Simulation summary

Formula & Symmetry & System & Theory & Remark & Result \\
\hline
monoclinic As₂Se₃ & - & at 300 K & r2SCAN+rVV10 & - & third-order anharmonic force in classically sampled thermal configurations as a percent of the harmonic force 17; percentage contribution of four-phonon processes to the scattering of heat-carrying phonons 8; tunnelling contribution as a percentage of thermal conductivity 4 \\
AlCa₃Na₃P₄ & P6₃mc, no. 186 & - & r²SCAN & without LO-TO splitting & highest optical phonon frequency at Γ 421 cm^-1 \\
C7H5KO5S & P-1 & - & r2SCAN and r2SCAN+rVV10 & - & static k value 4.3 \\
Pt₃PdSe₈ & R-3m, no. 166 & - & HSE06 with spin–orbit coupling & - & S_undoped(300 K) with DOS scattering -154 μV/K; S_undoped(600 K) with DOS scattering -107 μV/K; S_undoped(900 K) with DOS scattering -83 μV/K \\